First-principles data

Crystal  Symmetry  System  Theory  Remark  Result
ScAlZnO4  R3m  -  PBE  -  volume per atom 11 Å³/atom
GeSi7  Pm  neutral H interstitial, 32-atom cell, Ge-rich  r2SCAN  doubtful: it includes the strain energy of another functional's geometry  formation energy 1.7 eV